DFT results

Task: estimate the hybrid DFT (HSE06) result for W on Hf's site next to a vacancy of O in monoclinic HfO2 in P21/c (on the O site with 3 Hf neighbours at a mean 2.08 Å, net spin 2 μB at charge +2 and 1 μB at charge +1, in a metastable form at charge +2 and +1) (remark: such energies were too low in their lab check).
Answer: vertical emission energy if radiative (electron capture at charge +2) 1.35 eV and vertical photoionization energy (electron release from charge +1) 3.33 eV

Task: estimate the DD-r²SCAN result for the aluminum–silicon complex (Al<sub>Si</sub>–Si<sub>i</sub>) in Si (net spin 1 μB at charge +2 and 0 μB at charge +1) (remark: it has rearranged away from the named sites; such values missed their lab check).
Answer: vertical emission energy if radiative (electron capture at charge +2) 0.93 eV, vertical photoionization energy (electron release from charge +1) 0.95 eV, vertical emission energy if radiative (hole capture at charge +1) 0.19 eV and vertical photoionization energy (hole release from charge +2) 0.21 eV